DFT results

At the r2SCAN level, a configurationally random alloy of Cu$_{2}$Hg$_{0.75}$Mn$_{0.25}$GeS$_{4}$ (Pmn2$_{1}$) shows a mean sizes of spin moments in atomic spheres (Mn) of 4.19 μB.
At the r2SCAN level, the (100) surface of Pd5ZnP (P4/mmm) (ending in half a plane of Pd2Zn over Pd3P) shows an outer atoms move out from slab middle (Pd) of -0.13 Å and an outer atoms move out from slab middle (Zn) of -0.33 Å.